compound; symmetry; case; method; remark; result
Au3Ge2 (gold germanide); P-1, triclinic; -; PBEsol; -; volume 18.4 Å³/atom
intermetallic Nb3W4Mo(110); P4mm, tetragonal; d_slab = 9.0 Å; HSE06; -; work function 4.67 eV
ordered Mg0.875Zn0.125; P3m1, trigonal; -; r2SCAN; -; density of states within about 0.4 eV of the Fermi level 0.324 states/eV per atom
intermetallic Ag3CuAl2; -; (110) thin film, roughly 9 angstroms thick, using the ordered phase's crystallographic axes, outermost silver atoms replaced by gold; HSE06; -; theoretical band gap 0.00 eV
Cd2HgSe2Te(010); Cm, monoclinic; d_slab = 8.8 Å; r2SCAN; -; theoretical band gap 1.43 eV
intermetallic MgCoZn11; P-1, triclinic; point defect Vac_Zn^{0} (next to 1 Co, 1 Mg and 12 Zn), supercell size: 26 atoms; AM05; doubtful: a label or description may not fit the structure that was computed; density of states within about 0.4 eV of the Fermi level 0.338 states/eV per atom
SrNi4P2 (strontium nickel phosphide); P42/mnm, tetragonal; (001) facet, d_slab = 3.5 Å; r2SCAN; doubtful; density of states within about 0.2 eV of the Fermi level 0.787 states/eV per atom
Ti2Sn3SSe9; P1, triclinic; point defect P_Se (site 6 of 9), on 1 of 18 sublattice sites; N12; -; density of states within about 0.4 eV of the Fermi level 0.479 states/eV per atom
LaPdAs (lanthanum palladium arsenide); P63/mmc, hexagonal; (11-20) facet, d_slab = 4.4 Å; r2SCAN; -; "mean distance to the nearest neighbour 2.654 Å; distance between the film's outermost nuclei 2.372 Å; shortest distance between two atoms 2.526 Å"
Ag2AsSe3(010); Imm2, orthorhombic; d_slab = 6.0 Å; PET-MAD-S 1.6 (machine-learned potential); -; surface energy 0.22 J/m2
HfV2O7; Pa-3; Zr substituting for V, 1 in 8; r2SCAN; -; substitution energy 0.99 eV
akimotoite (MgSiO3); R-3; Ga substituting for Si, 1 in 8; PET-OMat-S (machine-learned potential); -; substitution energy 3.77 eV
Ti2CoIrGe2; Pmc21; -; PET-OMat-S (machine-learned potential); -; bulk modulus 171 GPa
Pd6Ni2AgSn3; C2/m; -; vdW-DF-C09; doubtful: it includes the strain energy of another functional's geometry; energy of formation -0.34 eV/atom
PdPt2NiGe2; P3m1; (11-20) surface, 8.0 Å film; HISS; -; theoretical band gap 0.00 eV
Y4AlSe2 (yttrium aluminum selenide); Cmcm, orthorhombic; (110) facet, d_slab = 7.6 Å; optPBE-vdW; doubtful: it includes the strain energy of another functional's geometry; surface energy 1.10 J/m2